Formula & Case & Theory & Remark & Direct multiphonon capture cross-section at 300 K (hole capture at charge +2) [cm²] & Direct multiphonon capture cross-section at 150 K (hole capture at charge +2) [cm²] & Direct multiphonon capture cross-section at 450 K (hole capture at charge +2) [cm²] & Direct multiphonon capture coefficient at 300 K (hole capture at charge +2) [cm³/s] & Activation energy of the capture cross-section near 300 K (hole capture at charge +2) [eV] \\
\hline
monoclinic hafnium oxide & N$_{O}$ center, on the O site with 3 Hf neighbours at a mean 2.08 Å, net spin 0 μB at charge +3 and 1 μB at charge +2, in a metastable form at charge +2 & HSE06 + one-dimensional multiphonon theory & one charge is never the lowest (negative U); a lower electronic state was found; the carrier changes its orbital on the way; one vibration describes it poorly; the host also self-traps holes; the repulsion is overstated; such values missed their lab check badly, and real capture can be far faster & 1e-20 & 8.3e-23 & 1.1e-19 & 6.8e-14 & 0.16 \\